formula & symmetry & case & method & result \\
\hline
Pt-Cu-Al compound PtCu$_2$Al$_2$ & P3m1 & - & HSE & density of states within about 0.2 eV of the Fermi level 0.263 states/eV per atom \\
Ir-Rh-Zn-Ga compound IrRhZnGa & F$\bar{4}$3m & (110)-plane biaxial strain: +3%, cell clamped out of plane & GGA-PBEsol & density of states within about 0.2 eV of the Fermi level 0.271 states/eV per atom; mean Fermi velocity 8.388 10⁵ m/s; energy relative to the unstrained cell 35.69 meV/atom; mean in-plane stress, positive in tension 13.12 GPa \\